DFT results

## AuCuRu<sub>4</sub>Sc<sub>6</sub> [I4/mmm, tetragonal]
SevenNet-0 (machine-learned potential) results
E<sub>f</sub>: -0.63 eV/atom

## Ba<sub>4</sub>I<sub>5</sub>Sb(100) slab [C2/m, monoclinic], 10.1 Å film
DFT (PBEsol) results
EA: 2.75 eV